Computed values

Crystal & Case & Functional & Remark & Result \\
\hline
Pca2_1 ZrO$_2$ (101) slab in vacuum (4 cation layers) & polar axis c, 1×2 cell, with 1 × (O²⁻ added on the positive face and O²⁻ taken off on the negative face) per 74 Å² cell & HSE06 on r²SCAN+rVV10 geometries & this method missed its lab check; it may have no barrier to the lower form; only metastable; the k-mesh can miss a band edge & bulk-referenced IP on the positive side of the polarization 7.54 eV; E$_{vac}$ − E$_{VBM}$(bulk) at the negative polar surface 7.60 eV \\
suspended 6-cation-layer-thick membrane cut parallel to the (101) plane of polar orthorhombic HfO$_2$ (Pmn2_1) & indexed on a 3.4 × 5.1 × 3.8 Å cell, with 1 × (F⁻ added on the positive face and O replaced by F on the negative face) per 26 Å² cell & one-shot HSE06 on r²SCAN+rVV10 orbitals and geometries & not checked against measurements; it may have no barrier to the lower form; only metastable; the k-mesh can miss a band edge & ionisation energy of the positively polarised face 7.71 eV; ionisation potential at the negatively polarised face 7.69 eV; electron affinity χ of the positively poled surface 2.79 eV; electron affinity χ of the negatively poled surface 2.76 eV; calculated energy gap (counting any surface states) 4.92 eV \\